DFT results

1. cooperite (PtS): r2SCAN formation energy -0.5 eV/atom; vs measured: formation enthalpy = -81.6 kJ/mol (cooperite)